Task: estimate the transition-state theory on optB88-vdW//r2SCAN+rVV10 result for the reaction [C4H10O3Si]H* + Ru(EtCp)2 → [C4H10O3Si]Ru(EtCp)* + EtCpH (Ru(EtCp)2 = bis(ethylcyclopentadienyl)ruthenium) at a full inhibitor layer of butyltrihydroxysilane (bound by Si(nBu)(OH)3 → SiC4H11O3* + H*; 2.8 per nm²), less one molecule per cell, on methylated amorphous SiO2 with 2.8 Si-CH3/nm² and 1.4 OH/nm² (model of SiOCH) (1.45 nm² supercell, gas pressure 10 Pa) (remark: not checked against measurements; an unconfirmed saddle; one patch of a glass that a learned potential made; the slab may have a lower form; with estimated vibrations).
Answer: Arrhenius activation energy of the reaction from the adsorbed state at 250 °C 1.52 eV, log10 k_fwd (k_fwd in s⁻¹, adsorbed reactant) at 250 °C -1.8, log10 of the reverse rate constant in s⁻¹ at 250 °C 9.4 and log10 of the reactive sticking coefficient at 250 °C -13.5